Computed values

[r²SCAN on HSE06 geometries] alpha-Al2O3 (R-3c), Si on Al's site next to a vacancy of Al, charge 0, spin 1, about C1 symmetry, nucleus: Al with 6 O at 1.84 to 1.99 Å, 1.87 Å from the atom with the most spin, mean of 2 alike (remark: the isotropic part lacks core polarization): ²⁷Al Fermi contact coupling A_iso = -9.42 MHz, ²⁷Al anisotropic hyperfine constant b (A∥ = a + 2b) = 0.52 MHz
[PBEsol on HSE06 geometries] 2H-AlN, Cl_N, charge -1, spin 1/2, about Cs symmetry, nucleus: Al with 3 N at 1.89 to 1.99 Å and 1 Cl at 2.31 Å, with the most spin (remark: the isotropic part lacks core polarization): ²⁷Al Fermi contact coupling A_iso = 41.6 MHz, ²⁷Al anisotropic hyperfine constant b (A∥ = a + 2b) = 11.0 MHz
[DD-PBE0 on HSE06 geometries] monoclinic HfO2, N_O-Al_Hf pair, charge -1, spin 1/2, on the O site with 3 Hf at a mean 2.08 Å, about C1 symmetry, nucleus: Al with 5 O at 1.85 to 2.12 Å and 1 N at 1.99 Å, part of the defect, 1.99 Å from the atom with the most spin (remark: this charge is never the stable one; the isotropic part lacks core polarization): ²⁷Al Fermi contact coupling A_iso = -34.1 MHz, ²⁷Al anisotropic hyperfine constant b (A∥ = a + 2b) = 0.61 MHz
[HSE06] α-quartz SiO2 (P3_221), As_Si-Al_Si pair, charge -1, spin 1/2, about C1 symmetry, nucleus: Al with 4 O at 1.72 to 1.75 Å, part of the defect, 3.15 Å from the atom with the most spin (remark: this charge is never the stable one; the isotropic part lacks core polarization): ²⁷Al Fermi contact coupling A_iso = -1.73 MHz, ²⁷Al anisotropic hyperfine constant b (A∥ = a + 2b) = -0.29 MHz
[PBEsol on HSE06 geometries] HfZrO4 (Pc), V_O-Al_Hf pair, polar orthorhombic phase, Hf and Zr in alternate (001) planes, charge 0, spin 1/2, on the O site with 2 Hf and 2 Zr at a mean 2.19 Å, about C1 symmetry, nucleus: Al with 6 O at 1.90 to 2.14 Å, part of the defect, 3.79 Å from the atom with the most spin (remark: the isotropic part lacks core polarization): ²⁷Al Fermi contact coupling A_iso = 0.81 MHz, ²⁷Al anisotropic hyperfine constant b (A∥ = a + 2b) = 0.38 MHz
[PBEsol on HSE06 geometries] wurtzite GaN, V_Ga-Al_Ga pair, charge -1, spin 1, about C1 symmetry, nucleus: Al with 4 N at 1.80 to 1.92 Å, part of the defect, 3.87 Å from the atom with the most spin (remark: the isotropic part lacks core polarization): ²⁷Al Fermi contact coupling A_iso = -3.05 MHz, ²⁷Al anisotropic hyperfine constant b (A∥ = a + 2b) = 0.17 MHz